Calculated properties

intermetallic TiMo3 (Cmmm, no. 65) by HSE06 => electronic DOS in a window of about ±0.4 eV centered on the Fermi energy 0.634 states/eV per atom
zirconium nitride ZrN (P-62m, no. 189) by HSE06 => electronic DOS in a window of about ±0.4 eV centered on the Fermi energy 0.450 states/eV per atom